Calculated properties

## LaPtSn (P-62m)
MS2 results
density of states within about 0.2 eV of the Fermi level: 0.281 states/eV per atom

## PbZrO3 (P4mm)
r²SCAN results
calculated band gap: 2.57 eV

## MgZnO2 (R-3m)
rigid-ion Morse (force field) results
energy relative to the Pmm2 structure: -0.57 meV/atom

## BrMoN (Cmmm), pressure: 6 GPa
revPBE results
volume: 16.1 Å³/atom

## Mg4O6Pd (R-3c)
PBE results
hole mass (harmonic mean over directions): 2.966 m_e

## Bi3S6Sb, two-dimensional structure
HSE06@PBE results
calculated band gap: 1.43 eV

## Al2GaInN4 (Pm)
PBE results
mean distance from the N site to its 4 nearest neighbours: 1.997 Å

## CO6Si2 (C2)
MACE-MPA-0 (machine-learned potential) results
volume: 10.7 Å³/atom

## ordered Ge0.1875Si0.8125 (Cm), (001) biaxial strain, ε = +1.6%
GLLB-SC results
mean electron effective mass: 0.28 m_e

## AlGaIn2N4 (Pm), (010) biaxial strain, ε = +2%
PBE results
lattice constant a: 5.578 Å
lattice constant b: 3.308 Å
lattice constant c: 5.983 Å
density: 5.752 g/cm³
mean distance to the nearest neighbour: 2.009 Å
shortest distance from N to its first shell of neighbours: 1.924 Å

## CGaGeV (P3m1)
PBEsol results
lattice constant c: 13.78 Å
density: 5.631 g/cm³
mean distance to the nearest neighbour: 2.095 Å

## HfAgGe (P-62m), at 2 GPa
MACE-MPA-0 (machine-learned potential) results
volume: 17.8 Å³/atom